We ran scalar-relativistic ωB97M-V on an isolated pair of neutral Si and Sc atoms (lowest electronic state found, head-on collision, by centre-of-mass energy) (remark: not checked against measurements) and found that its distance of closest approach (at 1000 eV) is 0.4351 Å and its distance of closest approach (at 3000 eV) is 0.2786 Å. We ran r²SCAN+rVV10 on a gain peak (mostly the antisymmetric C-H stretch of CH3 bonded to Si) in the infrared difference spectrum (after less before, reacting groups only, field normal to the surface, 20 cm-1 line width) of the step O-H* + SiMe3Cl → O-SiMe3* + HCl on hydroxylated (-111) face of monoclinic-phase HfO2 with singly coordinated OH at 2.3 nm⁻² and bridging OH at 2.3 nm⁻² (lateral cell size 1.3 nm²) (remark: such values missed their lab check in r2SCAN+rVV10; the product may have lower forms) and found that its harmonic wavenumber is 3087 cm-1. When an N atom (bonded to 2 C and Si, and to Zn of the surface) of intact adsorbed SiMe3(NMe2) on bare amorphous InGaZnO4 (coverage 0.86 per nm²) is calculated with PBEsol ΔSCF on r²SCAN+rVV10 geometries (remark: not checked against measurements; one small patch, and a learned potential made the glass), the core-level N 1s binding-energy shift (relative to N bonded to 2 C and Si in gaseous SiMe3(NMe2)) is 1.51 eV. We ran r²SCAN+SOC on AuSn2 [Pbca, #61] (relaxed using the r2SCAN functional, a the shortest axis and c the longest) and found that its product ρλ of resistivity and mean free path (constant mean free path, along a) is 26.1 ×10⁻¹⁶ Ω m², its product ρλ of resistivity and mean free path (constant mean free path, along b) is 27.7 ×10⁻¹⁶ Ω m², its product ρλ of resistivity and mean free path (constant mean free path, along c) is 39.2 ×10⁻¹⁶ Ω m² and its product ρλ of resistivity and mean free path (constant mean free path, from the conductivity's mean over directions) is 30.0 ×10⁻¹⁶ Ω m². We ran rev-vdW-DF2 on the CH3CHCH2* → CH3CHCH* + H* step on the Si-terminated PtSi(011) slab (axes b < a < c) (remark: this method missed its lab check) and found that its activation barrier from the adsorbed reactant is 1.60 eV and its energy of the transition state relative to the gas-phase reactant is -0.12 eV. We ran HSE on the C_Si-V_N associate in β-silicon nitride (minimum-energy configuration at every charge state) (remark: not checked against measurements) and found that its relaxation volume (charge +1, Fermi level at the valence band top) is -10.3 Å³, its relaxation volume (charge +1, Fermi level at the conduction band bottom) is -8.1 Å³, its slope of the formation energy with tensile biaxial strain in the (001) plane (charge +1, Fermi level at the valence band top) is 150 meV/%, its slope of the formation energy with tensile strain under uniaxial stress along [100] (charge +1, Fermi level at the valence band top, minimum over orientations) is -45 meV/% and its slope of the formation energy with tensile strain under uniaxial stress along [100] (charge +1, Fermi level at the valence band top, maximum over orientations) is 185 meV/%. We ran RPBE on the O interstitial at the Σ9 [1-10](114) symmetrical tilt boundary in bcc Mo (GB doped with 1 O per 0.21 nm², tension along z (GB normal) at 0 K, ε_xx = ε_yy = 0, 36-site bicrystal, min. width 4.5 Å, inter-GB distance 14 Å, ε_zz referred to the undoped bicrystal length, σ_zz > 0 for tension) (remark: not fully relaxed) and found that its normal stress (at 14.25% strain) is 13.3 GPa and its normal stress (at 15% strain) is 12.5 GPa. We ran HSE06 on r²SCAN+rVV10 geometries on perovskite BaTiO3 with 2 Y substituting for Ti and 1 O vacancy per 8 formula units (stress-free P1 structure, lowest-energy arrangement identified) (remark: not checked against measurements) and found that its computed band gap is 4.27 eV. When the reaction Mo(CO)5(PH3)(g) → Mo(CO)5(g) + PH3(g) is calculated with r²SCAN-D4//ωB97X-D3(BJ) (remark: not checked against measurements), the bond dissociation energy at 0 K is 1.39 eV. When a single Cu adatom on Mo(1 ML, pseudomorphic)/Ru(0001) is calculated with GGA-PBEsol (remark: the same calculation in r2SCAN+rVV10 missed its lab check on metal adatoms; the added element's arrangement is assumed), the adsorption energy from the free atom (negative if bound) is -3.872 eV. We ran LDA on r²SCAN+rVV10 geometries on the 180° domain wall on (010) in polar orthorhombic (Pca21) Hf0.5Zr0.5O2 (with the tetragonal pattern reversed and the polar layers in register, which is locally Pbca, cations ordered in planes that alternate along a) (remark: not checked against measurements) and found that its wall energy is -32.9 mJ/m² and its barrier for the whole wall to move one step (with oxygen staying in its cation tetrahedron) is 526.7 mJ/m². We ran RPBE//rev-vdW-DF2 on N2 adsorbed on Rh(211) (remark: the same calculation in rev-vdW-DF2 missed its lab check on binding energies) and found that its harmonic free energy of adsorption at 10 Pa (200 °C) is 0.60 eV, its harmonic free energy of adsorption at 10 Pa (300 °C) is 0.81 eV and its harmonic free energy of adsorption at 10 Pa (400 °C) is 1.02 eV. We ran r²SCAN on an O atom (bonded to 3 In; to 4 In without the defect; 2.15 Å from the defect) at an O vacancy (charge +2; the missing O was bonded to 4 In; nearest metals In at 2.1 Å, In at 2.3 Å, In at 2.3 Å, In at 2.6 Å and Zn at 3.0 Å) in amorphous indium zinc oxide with an atomic In:Zn ratio of 1:1 (remark: not checked against measurements; a learned potential made the glass; without the cell's charged background, about 0.2 eV higher per unit of positive charge; with the core hole its sign may differ) and found that its initial-state O 1s binding-energy shift (relative to its element's mean in the defect-free film) is 0.46 eV and its initial-state O 1s binding-energy shift (relative to the same atom without the defect) is 0.20 eV. We ran r²SCAN-D4//ωB97X-D3(BJ) on the gas-phase ion-pair formation e⁻ + B(NMe3) → B⁻ + NMe3⁺ + e⁻ (remark: not checked against measurements) and found that its thermochemical threshold energy at 0 K is 8.00 eV. We ran r²SCAN on an O atom (neighbours Ga at 1.87 Å (which has 4 O), In at 2.05 Å (4 O), In at 2.22 Å (6 O); 2.31 Å from the defect) at an O vacancy holding one H (charge +1; as H on metal; the missing O was bonded to 3 In and 1 Ga; nearest metals In at 1.9 Å, In at 2.5 Å, In at 2.6 Å, Ga at 2.7 Å and Zn at 3.0 Å) in amorphous InGaZnO_x (In/Ga/Zn molar ratio 1/2/1) (remark: such values missed their lab check; a learned potential made the glass; includes a lasting rearrangement of the glass) and found that its quadrupole coupling C_Q of ¹⁷O is 6.58 MHz and its field-gradient asymmetry η is 0.28. When the reaction cod* → cyclo[CCH2CH2CHCHCH2CH2CH]* + H* on Ir(111) (cod: 1,5-cyclooctadiene) is calculated with r²SCAN+rVV10//rev-vdW-DF2 (remark: not checked against measurements), the reaction energy (each species adsorbed separately) is -0.46 eV. We ran ωB97M-V without VV10//ωB97X-D3(BJ) on gaseous AlCl(NMe2)2 (name: chlorobis(dimethylamido)aluminium) and found that its dipole moment is 2.12 D. When HfCl4 adsorbed on amorphous SiO2 with 4.1 Si-CH3 per nm² (coverage 0.69 per nm², intact) is calculated with r²SCAN+rVV10 (remark: one small patch, and a learned potential made the glass; at best metastable, as a reacted form is lower in r2SCAN+rVV10), the net Bader charge on the adsorbate is -0.07 e and the vacuum level shift on adsorption is 1.09 eV. We ran PBE0-D3(BJ)//ωB97X-D3(BJ) on the gas-phase dissociative electron attachment e⁻ + CdF2 → CdF + F⁻ (remark: not checked against measurements) and found that its thermochemical threshold energy at 0 K is 1.07 eV. We ran r²SCAN on an O atom (bonded to 2 In and 2 Zn; 3.91 Å from the defect) at interstitial H (charge -1; as a hydroxyl; nearest metals Zn at 2.4 Å, Ga at 2.5 Å, In at 2.7 Å, In at 2.7 Å and In at 2.7 Å) in amorphous InGaZnO_x (In/Ga/Zn molar ratio 2/1/3) (remark: such values missed their lab check; a learned potential made the glass; metals trap two of the electrons, and in HSE06 such forms are almost never as stable as charge +1; includes a lasting rearrangement of the glass; the sign means little, as η is near 1) and found that its quadrupole coupling C_Q of ¹⁷O is -2.83 MHz and its field-gradient asymmetry η is 0.91. We ran ωB97M-V//ωB97X-D3(BJ) on gaseous ReBr4 (name: rhenium tetrabromide) and found that its electronic energy of the doublet relative to the quartet is 0.20 eV. We ran rev-vdW-DF2//r²SCAN+rVV10 on SiMe3Cl adsorbed on fluorinated bixbyite Y2O3(111), with 3.1 bridging F per nm² (coverage 0.52 per nm², reacted: split into SiC3H9 (on O) and Cl (on Y), 1 Si-Cl bond opened) (remark: not checked against measurements; other products may be lower) and found that its reactive adsorption energy from the gas (negative if exothermic) is -1.74 eV. When single Cu atom on freestanding pristine monolayer 1T-TiS2 is calculated with r²SCAN+rVV10 (remark: not checked against measurements), the barrier to pass through the sheet from where it lands is 2.10 eV. We ran PBEsol ΔSCF on r²SCAN+rVV10 geometries on a C atom (in C5HF6O2, which has no bond to the surface; bonded to H and 2 C) of reacted hexafluoroacetylacetone (enol) (split into C5HF6O2 (with no bond to the surface) and H (on N)) on AlN(0001) with NH3 adsorbed on a quarter of the first-layer Al atoms and NH2 on all the others (adsorbed at an areal density of 1.00/nm²) (remark: its lab check passed, but had no case like this; the slab has an unscreened polarization field; the slab's own field lowers the top's lines by roughly 0.55 eV against the substrate's; other products may be lower) and found that its core-level C 1s binding energy (from the vacuum level of the adsorbate-free surface, calibrated to one measured line) is 288.20 eV. We ran r²SCAN on interstitial O in a stack of orthorhombic Hf0.5Zr0.5O2 between TiN(111) electrodes (in the electrode, 2.6 Å from interface 1, 6.3×10¹³ cm⁻²) (remark: one site in one model; only metastable here; the oxide holds a little charge at the Fermi level; only its sign was checked against measurements) and found that its shift of the electron barrier (positive if the effective work function rises) is -0.01 eV. We ran r²SCAN+rVV10 on a free-standing (001) film of 6 cation layers cut from monoclinic (P21/c) ZrO2 (at +3% biaxial strain, bare) (remark: not checked against measurements) and found that its mean bond length in cation layer 1 (counted from the surface, mean of both faces) is 2.066 Å, its mean bond length in cation layer 2 (counted from the surface, mean of both faces) is 2.125 Å and its mean bond length in cation layer 3 (counted from the surface, mean of both faces) is 2.147 Å. When the Al_Si-Pt_Si associate in silicon (charge 0, spin 1/2, about C1 symmetry, nucleus: Si with 3 Si at 2.34 to 2.36 Å and 1 Al at 2.43 Å, 6.07 Å from the atom with the most spin) is calculated with HSE (remark: the isotropic part lacks core polarization), the isotropic ²⁹Si hyperfine coupling a is -28.4 MHz and the axial ²⁹Si hyperfine coupling b (A∥ = a + 2b) is -6.09 MHz. When an In atom (bonded to 5 O at 2.06 to 2.25 Å) in amorphous InGaZnO_x (In/Ga/Zn molar ratio 1/4/1) (quenched sample no. 2, free of defects) is calculated with LAK on r²SCAN geometries (remark: such values missed their lab check, which had only other elements; a learned potential made the glass), the quadrupole coupling C_Q of ¹¹⁵In is -222 MHz. When the aqueous conversion of [Ti(H3SiO4)(OH)2(H2O)3]⁺ (distorted octahedral, singlet, ligand bound by 1 O, protonated at O ×3) to [Ti(H3SiO4)(OH)2(H2O)2]⁺ (trigonal bipyramidal, singlet, ligand bound by 1 O, protonated at O ×3) (balanced by liquid water; ligand, in any protonation state: silicate) is calculated with PBE0-D3(BJ)/SMD//B3LYP-D4 with no outer waters (remark: not checked against measurements), the standard Gibbs energy change at 25 °C is 16.0 kJ/mol. When a single Sn impurity on a subsurface Ni site 4.0 Å deep in ferromagnetic Ni(111) is calculated with BEEF-vdW on rescaled rev-vdW-DF2 geometries (remark: the same calculation in rev-vdW-DF2 missed its lab check on pure metals), the substitution energy (Sn taken from solid α-Sn, Ni returned to ferromagnetic solid Ni) is -0.01 eV. We ran scalar-relativistic ωB97M-V on the sulfur–chlorine neutral-atom pair in isolation (zero of energy at infinitely separated atoms, lowest electronic state obtained) (remark: not checked against measurements) and found that its interaction energy (0.15 Å apart) is 9748.1 eV, its interaction energy (0.2 Å apart) is 5608.0 eV, its interaction energy (0.25 Å apart) is 3534.5 eV, its interaction energy (0.3 Å apart) is 2415.2 eV, its interaction energy (0.35 Å apart) is 1751.8 eV and its interaction energy (0.4 Å apart) is 1247.5 eV. When O at an interstitial site in amorphous In-Ga-Zn oxide (In:Ga:Zn = 1:3:2 at. ratio) (at a site where it rests at charge 0 as a peroxide ion, with O bonded to Ga at 1.87 Å, Zn at 2.05 Å, and O bonded to Zn at 2.07 Å, In at 2.14 Å, Fermi level at the conduction band minimum, against ½O2) is calculated with HISS (remark: a learned potential made the glass; not checked against measurements, and a related check on crystals missed; a single hole may be bound too weakly; one site in one model; a lower form of another sort isn't counted), the formation energy (charge -1) is 0.23 eV.